Task: estimate the PBE result for Cd₂PbSSe₂ (I4̄m2, #119) (on the lattice of Cd2HgSSe2).
Answer: effective mass of electrons 0.28 m0

Q: What does LDA give for HfSnO₄ (Cmmm, #65) (+1.6% biaxial strain in the (100) plane, other dimensions held)?
A: The effective mass of electrons is 0.34 m0.

Task: estimate the PBEsol result for YAs₃O₈ (Cm, #8).
Answer: effective mass of electrons 1.69 m0

Q: What does r²SCAN give for MgZn2Se3 (Pmm2)?
A: The effective mass of electrons is 0.16 m0.

Task: estimate the optB88-vdW result for Li₂PNbS₆ (R3, #146) (+1% uniaxial strain along [1-100]).
Answer: effective mass of electrons 1.36 m0

Q: What does r2SCAN+D3(BJ) give for GaAl2N3 (P3m1) (remark: doubtful)?
A: The effective mass of electrons is 0.26 m0.

Q: What does GFN1-xTB (tight binding) give for 21R-silicon carbide (R3m, #160) (+1.5% uniaxial strain along [1-100])?
A: The effective mass of electrons is 0.57 m0.
Experiment gives unstrained SiC (phase not stated) an electron mass of 0.6 m_e (mean value).

Task: estimate the PBEsol result for CuInW₂O₈ (C2/c, #15) (-1.2% biaxial strain in the (100) plane) (remark: doubtful).
Answer: effective mass of electrons 1.08 m0